non-crystalline Ru48Si12O40, liquid-quenched | PBEsol (remark: its elements have begun to separate, so it may depend on the cell's size; not fully relaxed; a learned potential made the glass) | typical distance from Si to the nearest Si 2.90 Å | typical distance from Si to the nearest O 1.61 Å | typical distance from Si to the nearest Ru 3.24 Å | typical distance from O to the nearest O 2.59 Å | typical distance from O to the nearest Ru 2.09 Å | typical distance from Ru to the nearest Ru 2.48 Å
Ni2Si in Pnma, randomly distributed substitutional Ni on Si sites, 6.2 per 100 lattice sites, i.e. 19% of the Si sublattice, ferromagnetic initialization | PBEsol | typical distance from Si to the nearest Si 3.01 Å | typical distance from Si to the nearest Ni 2.29 Å | typical distance from Ni to the nearest Ni 2.41 Å